When an In atom (neighbours O at 2.03, 2.12, 2.17 and 2.32 Å; nearest metal Zn at 2.96 Å; 1.89 Å from the defect) with the most spin in its sphere at an O vacancy (charge +1; the missing O was bonded to 1 In and 3 Zn; nearest metals In at 1.9 Å, Zn at 2.3 Å, Zn at 2.3 Å, Zn at 2.5 Å and Ga at 3.8 Å) in low-density amorphous InGaZnO4 (5.24 g/cm³) is calculated with LAK on r2SCAN geometries (remark: a learned potential made the glass; this form is never the stable one in HSE06), the spin-up minus spin-down s-electron count in the atomic PAW sphere is 0.105 electrons, the p-orbital spin population in the atom's PAW sphere is 0.071 electrons and the net spin of d character in the atom's projector augmented-wave sphere is 0.001 electrons.